Computed values

r²SCAN predicts that SrRhH6 (R-3m) (remark: doubtful: it includes the strain energy of another functional's geometry) has an energy of formation of -0.1 eV per atom.
MACE-MPA-0 (machine-learned potential) predicts that B5N2PAs2 (R3m) has an energy of formation of 0.0 eV per atom.
r²SCAN gives Mn2LaSiN (Cmcm, #63) an energy of formation of -0.9 eV per atom.
r²SCAN gives CoRuW2 (P4/mmm, #123) an energy of formation of 0.1 eV per atom.